First-principles data

Crystal, Symmetry, Functional, Result
LaYNiS5, C2/m, r²SCAN+rVV10, mass per unit volume 4.51 g/cc; decomposition energy (negative if stable) 72 meV atom⁻¹; cohesive energy 5.27 eV atom⁻¹; density of states at the Fermi energy 0.02 per eV per atom
BaCa2MnPHF4, R3m, DFT-r2SCAN, enthalpy of formation -2.8 eV atom⁻¹
monoclinic Pd5Ge, C2/m, the RPA on the bulk modulus (on r²SCAN's orbitals), bulk modulus in the random-phase approximation 183 GPa
monoclinic Ca3SnO4, P21/m, DFT-r2SCAN, enthalpy of formation -2.7 eV atom⁻¹